r2SCAN, of the electrons alone, at long wavelengths predicts that LiInO2 (lithium indate) (Pna2_1) has an optical anisotropy Δn of 0.061 and a refractive index n of 1.921.
perturbation theory (r2SCAN) gives MgNb4O10 (P1) a high-frequency dielectric constant used as input to AMSET of 8.6.
r2SCAN+rVV10 gives CdIn2Cl6 (R3) a mass density of 3.72 g/cc, an E_hull (compound itself excluded from the hull) of 86 meV atom⁻¹ and an E_coh of 2.88 eV atom⁻¹.
r2SCAN+rVV10 gives Pd5Zn5Sb (P3m1) a mass density of 9.71 g/cc, an E_hull (compound itself excluded from the hull) of 33 meV atom⁻¹, an E_coh of 3.55 eV atom⁻¹ and an electronic DOS g(EF) of 0.30 per eV per atom.
r2SCAN gives Ca2Zr7O16 (P-1) a K0 of 149 GPa.
r2SCAN+rVV10 gives In4C6Te5 (P3m1) (temperature: 300) (remark: without scattering by electrons) a lattice thermal conductivity along the most conductive direction at 300 K (BTE, r2SCAN) of 102.70 W m⁻¹ K⁻¹, an average lattice thermal conductivity κL at 300 K without isotope scattering (Boltzmann transport equation, r2SCAN) of 73.92 W m⁻¹ K⁻¹, an a-axis lattice thermal conductivity at 300 K (r2SCAN, phonon BTE) of 102.70 W m⁻¹ K⁻¹, a κL along b at 300 K (r2SCAN, phonon BTE) of 102.70 W m⁻¹ K⁻¹ and a c-axis lattice thermal conductivity at 300 K from the Boltzmann transport equation with r2SCAN of 0.39 W m⁻¹ K⁻¹.
PBEsol, with HSE06's band energies predicts that KRhTe2 (R-3m) (carriers: electrons) has a mobility of electrons along the most favourable axis, calculated with full matrix elements of 1100 cm2/V·s, a μe ⊥ c (tetragonal, trigonal or hexagonal) of 1100 cm2/V·s, a μe ∥ c in a uniaxial crystal of 310 cm2/V·s, a density-of-states-mass-weighted electron mobility of 760 cm2/V·s, an electron transport relaxation time τe of 130 fs and a magnitude of the Seebeck coefficient at an electron concentration of 10¹⁸ cm⁻³ in that model of 420 μV K⁻¹.
r2SCAN+rVV10 gives the (010) surface of HfSnS3 (Cmc21) a γ_surf of 0.32 J/m².
r2SCANh predicts that AgCdSCl (P4/mmm) has a mean atomic volume of 20.6 Å³ per atom.
r2SCAN with independent particles and HSE06's gap, at long wavelengths gives LuNbO3 (P2_1) an IPA birefringence Δn(0) in the static limit of 0.672 and a zero-frequency IPA refractive index n(0) of 2.60.
r2SCAN gives MgGa2GeN4 (Pmn2_1) a heat of formation of -0.69 eV atom⁻¹.
r2SCAN gives Ba3ReN3 (P6_3/m) a mass density of 6.37 g/cc, an E_hull (compound itself excluded from the hull) of 12 meV atom⁻¹, an E_coh of 4.81 eV atom⁻¹ and an electronic DOS g(EF) of 0.59 per eV per atom.
HSE06 predicts that LiCu2VS4 (P222) has a computed lowest direct bandgap of 2.24 eV.
r2SCAN predicts that Ta4CoSi (I422) has a heat of formation of -0.43 eV atom⁻¹.
HSE06 predicts that γ-GeTe (Pnma) has a computed electronic band gap of 0.57 eV. Experimentally, GeTe (R3m) has an optical gap of 0.8 eV (crystalline, approximate absorption edge, probably Burstein-shifted above the true gap).
r2SCAN+U gives Na3Cu7O5 (P-62c) a heat of formation of -0.85 eV atom⁻¹.